Simulation summary

Formula & Space group & Case & Method & Result \\
\hline
LaZnGe & P63/mmc & - & PET-OMAD-S (machine-learned potential) & mean atomic volume 22.4 Å³ per atom \\
monoclinic TeAsBr & C2/m, monoclinic & using the TeAsI cell parameters & MGGAC & electron effective mass m* 0.37 mₑ \\